We ran HSE12 on an O-on-N substitution (O_N) (next to 3 V and 3 W) in CrV2WN4 (#187) (1/16 substitution) and found that its density of electronic states g(E) within roughly 0.4 eV on either side of the Fermi level is 0.398 states/eV per atom.
We ran PBEsol+DMFT on Hf2NiZnN (P4/nmm) and found that its max. long-lived d moment (PM state) is 0.037 μ_B, its highest instantaneous on-site magnetic moment of the d electrons is 1.009 μ_B and its m*/m_band is 1.072.